First-principles data

With DFT (LDA), we obtain for a molybdenum atom occupying an indium lattice site in hexagonal YInO<sub>3</sub> (yttrium indium oxide) [P6<sub>3</sub>cm, #185] (site fraction 1/6) a total magnetization of the cell of 0.946 μ_B and a largest atomic spin magnetic moment of 0.816 μ_B.

Calculations on a (100) slab of tetragonal CoPdSi (cobalt palladium silicide) [P4/nmm, #129] (7.0 Å thin film) with r²SCAN+rVV10 (remark: doubtful: it includes the strain energy of another functional's geometry) yield a surface energy of 2.41 J/m².

Calculations on Ni3RhAl8 [Pm-3m] with DFT-PBEsol yield a V/N of 15.3 Å³/atom.

Calculations on a (110) slab of monoclinic La<sub>3</sub>Ag<sub>4</sub>Sn<sub>2</sub>Ge<sub>2</sub> (lanthanum silver tin germanide) [C2/m, #12] (12.9 Å thin film) with DFT-HSE06 yield a calculated energy band gap of 0.00 eV.

Calculations on Mo substituting for Ta in Ta2O5 [Cmmm] (8.33% Mo) with DFT-HSE06 (remark: doubtful) yield a calculated largest gap near E<sub>F</sub> of 1.990 eV. As measured, undoped Ta2O5 (phase not stated) has a band gap of 3.9 eV.

Calculations on orthorhombic Fe-Co-Pd-Cu compound FeCo<sub>4</sub>Pd<sub>6</sub>Cu [Pmm2, #25] with MACE-MPA-0 (machine-learned potential) yield a bulk elastic modulus of 173 GPa.

Calculations on a gallium atom occupying an aluminum lattice site (site 3 of 3) in orthorhombic InAl<sub>3</sub>PAs<sub>3</sub> [Pmm2, #25] (site fraction 1/12) with DFT (LDA) yield a calculated largest gap near E<sub>F</sub> of 1.251 eV and a calculated E<sub>gap</sub> (HOMO-LUMO) of 1.251 eV.

Calculations on a neutral nitrogen monovacancy (site 1 of 3) in rhombohedral ordered In<sub>0.6</sub>Al<sub>0.4</sub>N [R-3m, #166] (70-atom supercell, referenced to the pure elements) with DFT-r2SCAN yield an E<sub>f</sub> of 3.13 eV.